Computed values

* an As dangling bond (backed by two Ga and one In) with added H near the interface of Al2O3 on In0.5Ga0.5As(110), 1.0 Å into the In0.5Ga0.5As from interface 2, the lower (110) face of In0.5Ga0.5As against Al2O3: TASK (remark: one site in one model; shallow levels aren't counted; a lower structure may be missing) equilibrium defect charge state across the full band gap of In<sub>0.5</sub>Ga<sub>0.5</sub>As 0.00 e